Computed values

We ran optB88-vdW//r2SCAN+rVV10 on the reaction Si2H6 → SiH2(SiH3)* + H* on amorphous HfO$_2$ surface bearing 6.7 OH groups per nm² (1.19 nm² cell) (remark: not checked against measurements; one patch of a glass that a learned potential made; other bonds change too) and found that its ΔE$_{rxn}$ (separated reactants → adsorbed products, surface annealed) is -0.02 eV.